Computed values

a-SiO2 with an OH site density of 4.1 sites/nm², tetrakis(tert-butoxo)hafnium adsorbed on a full inhibitor layer of bis(dimethylamino)dimethylsilane (bound by SiMe2(NMe2)2 + H* → SiC4H12N* + C2H7N; 2.1 per nm²), supercell area of 1.45 nm²; HSE06-D3(BJ)//r2SCAN+rVV10 (remark: not checked against measurements; crowded by its periodic images; one patch of a glass that a learned potential made; the slab has a lower form); molecular adsorption energy (negative if bound): -1.00 eV